Calculated properties

Formula  Case  Theory  Remark  Log10 of the uptake rate on W(110) over that on Si3N4 (250 °C)
adsorbate-free W(110) against non-crystalline Si3N4 with 4.3 NH2 and 4.3 NH per square nanometre  initial uptake of MoCl5 after the inhibitor iodoethane (100 Pa; a full layer wherever it stays), p_precursor = 10 Pa  transition-state theory on optB88-vdW//r2SCAN+rVV10 (no better than guessing on published processes)  r2SCAN+rVV10 missed its lab check on sticking probabilities; first steps on ideal surfaces, not a film's selectivity; one patch of a glass that a learned potential made; the slab has a lower form; this approach missed its lab check on selectivity; uptake on Si3N4 may be too high; uptake on W(110) is rough  -0.1